SrZn2O3 [Immm, No. 71], cobalt on the zinc site (CoZn) / r2SCAN with HSE06 band edges (remark: further charges may be stable) / (2+/+) thermodynamic transition level above the valence band edge 0.65 eV
β-Li3BN2, native boron interstitial (B_i) / r2SCAN with HSE06 band edges (remark: further charges may be stable) / (3+/+) thermodynamic transition level above the valence band edge 2.20 eV / (+/0) thermodynamic transition level above the valence band edge 2.90 eV / (+/0) thermodynamic transition level below the conduction band edge 1.80 eV / (0/-) thermodynamic transition level above the valence band edge 2.95 eV / (0/-) thermodynamic transition level below the conduction band edge 1.75 eV
Cu2HfTe3 [C2/m], Te vacancy, site 4i at 0.42 0 0.64 / HSE06 (remark: further charges may be stable) / (2+/0) thermodynamic transition level above the valence band edge 0.23 eV / (2+/0) thermodynamic transition level below the conduction band edge 0.32 eV
Ba2Si3O8 [P2_1/c, No. 14], oxygen vacancy defect (VO), atomic position 4e: 0.23, 0.23, 0.48 / DD-RSH-CAM (remark: further charges may be stable) / (2+/0) thermodynamic transition level above the valence band edge 5.01 eV / (2+/0) thermodynamic transition level below the conduction band edge 3.75 eV
theta-Al2O3 [C2/m], Hf on Al's site next to a vacancy of O / PBE0 (remark: at or just beyond a band edge in HSE06) / (-/3-) thermodynamic transition level above the valence band edge 7.12 eV / (-/3-) thermodynamic transition level below the conduction band edge 0.21 eV
Hf2Pd2AlSb [I-42d, No. 122], aluminum vacancy defect (VAl) / HSE06 / (3+/2+) thermodynamic transition level above the valence band edge 0.07 eV / (3+/2+) thermodynamic transition level below the conduction band edge 0.61 eV / (2+/+) thermodynamic transition level above the valence band edge 0.22 eV / (2+/+) thermodynamic transition level below the conduction band edge 0.47 eV / (+/0) thermodynamic transition level above the valence band edge 0.31 eV / (+/0) thermodynamic transition level below the conduction band edge 0.38 eV
CuNb3O8 [P21/c], interstitial H / HSE06 (remark: further charges may be stable) / (+/0) thermodynamic transition level above the valence band edge 1.29 eV / (+/0) thermodynamic transition level below the conduction band edge 0.48 eV
In2AlAs3 [I-4m2, No. 119], arsenic vacancy defect (VAs), crystallographic site 2c, frac. coords. [0, 0.5, 0.25] / DD-RSH-CAM (remark: further charges may be stable) / (+/-) thermodynamic transition level above the valence band edge 0.75 eV / (+/-) thermodynamic transition level below the conduction band edge 0.50 eV
Ga4TiO8 [C2/m, No. 12], native titanium interstitial (Ti_i) / r2SCAN with HSE06 band edges (remark: further charges may be stable) / (4+/3+) thermodynamic transition level above the valence band edge 2.45 eV / (4+/3+) thermodynamic transition level below the conduction band edge 1.81 eV / (3+/2+) thermodynamic transition level above the valence band edge 3.18 eV / (3+/2+) thermodynamic transition level below the conduction band edge 1.08 eV
β-Li3TaO4, tungsten on the tantalum site (WTa) / r2SCAN with HSE06 band edges / (2-/3-) thermodynamic transition level above the valence band edge 5.58 eV / (2-/3-) thermodynamic transition level below the conduction band edge 0.63 eV
Na3AsS3 [P2_13, No. 198], native arsenic interstitial (As_i) / r2SCAN with HSE06 band edges (remark: further charges may be stable) / (3+/+) thermodynamic transition level above the valence band edge 0.15 eV / (3+/+) thermodynamic transition level below the conduction band edge 3.28 eV
tetragonal YNbO4, tungsten on the niobium site (WNb) / HSE06 / (0/-) thermodynamic transition level above the valence band edge 4.72 eV / (0/-) thermodynamic transition level below the conduction band edge 0.73 eV
Ca3Al2As4 [C2/c, No. 15], hydrogen interstitial defect (H_i) / r2SCAN with HSE06 band edges / (+/-) thermodynamic transition level above the valence band edge 0.36 eV / (+/-) thermodynamic transition level below the conduction band edge 1.37 eV
Ca3In2As4 [Pnnm, No. 58], native indium interstitial (In_i) / HSE06 / (3+/2+) thermodynamic transition level above the valence band edge 0.31 eV / (3+/2+) thermodynamic transition level below the conduction band edge 0.57 eV / (2+/+) thermodynamic transition level above the valence band edge 0.33 eV / (2+/+) thermodynamic transition level below the conduction band edge 0.54 eV / (+/0) thermodynamic transition level above the valence band edge 0.88 eV / (+/0) thermodynamic transition level below the conduction band edge 0.00 eV
Ca2Al2Hf2O9 [Pbcn], Hf on Al's site / r2SCAN with HSE06 band edges / (+/0) thermodynamic transition level above the valence band edge 5.71 eV / (+/0) thermodynamic transition level below the conduction band edge 1.13 eV / (0/-) thermodynamic transition level above the valence band edge 5.83 eV / (0/-) thermodynamic transition level below the conduction band edge 1.01 eV / (-/2-) thermodynamic transition level above the valence band edge 5.99 eV / (-/2-) thermodynamic transition level below the conduction band edge 0.85 eV
amorphous InGaZnO4, Cu on In's site, mean over sites / HSE06 (remark: this method failed its lab check; a learned potential made the glass; often metastable) / (-/2-) thermodynamic transition level above the valence band edge 3.60 eV / (-/2-) thermodynamic transition level below the conduction band edge -0.91 eV
CuIn2PS2 [I-4m2, No. 119], nickel on the copper site (NiCu) / HSE06 / (+/0) thermodynamic transition level above the valence band edge 0.62 eV / (+/0) thermodynamic transition level below the conduction band edge 0.36 eV
Cu6Hg3As4S12 [R3], N on S's site, site 9b at 0.11 0.34 0.72 / HSE06 / (0/-) thermodynamic transition level above the valence band edge 0.04 eV / (0/-) thermodynamic transition level below the conduction band edge 1.21 eV
Ba2AlNbO6 [Fm-3m, No. 225], niobium-on-aluminum antisite defect (NbAl) / r2SCAN with HSE06 band edges (remark: further charges may be stable) / (2+/+) thermodynamic transition level above the valence band edge 3.72 eV / (2+/+) thermodynamic transition level below the conduction band edge 0.77 eV / (+/0) thermodynamic transition level above the valence band edge 3.80 eV / (+/0) thermodynamic transition level below the conduction band edge 0.69 eV / (0/-) thermodynamic transition level above the valence band edge 3.87 eV / (0/-) thermodynamic transition level below the conduction band edge 0.62 eV
Hf2ON2 [P1, No. 1], niobium on the hafnium site (NbHf), 1a site at (0.0, 0.51, 0.5) / r2SCAN with HSE06 band edges (remark: further charges may be stable) / (+/0) thermodynamic transition level above the valence band edge 2.75 eV / (+/0) thermodynamic transition level below the conduction band edge 0.41 eV
CuAu-ordered CuInS2 [P-4m2, No. 115], fluorine on the sulfur site (FS) / HSE06 (remark: further charges may be stable) / (+/-) thermodynamic transition level above the valence band edge 1.15 eV / (+/-) thermodynamic transition level below the conduction band edge 0.08 eV
ordered Ga0.5Al0.5Sb [P-4m2, No. 115], antimony-on-aluminum antisite defect (SbAl) / HSE06 (remark: further charges may be stable) / (2+/+) thermodynamic transition level above the valence band edge 0.52 eV / (2+/+) thermodynamic transition level below the conduction band edge 0.58 eV / (+/0) thermodynamic transition level above the valence band edge 1.04 eV / (+/0) thermodynamic transition level below the conduction band edge 0.06 eV
ordered Mg0.5Hg0.25Zn0.25S [I-42m, No. 121], manganese on the magnesium site (MnMg) / r2SCAN with HSE06 band edges / (2+/+) thermodynamic transition level above the valence band edge 0.08 eV / (+/0) thermodynamic transition level above the valence band edge 0.53 eV
As2TeSe2 [C2/m, No. 12], germanium on the arsenic site (GeAs), site multiplicity 4, Wyckoff letter i, coordinates 0.3, 0, 0.86 / DD-RSH-CAM / (+/0) thermodynamic transition level above the valence band edge 0.32 eV / (+/0) thermodynamic transition level below the conduction band edge 0.59 eV / (0/-) thermodynamic transition level above the valence band edge 0.38 eV